DFT results

Hf4BeN5 (R3m) by r2SCAN → theoretical bandgap 0.00 eV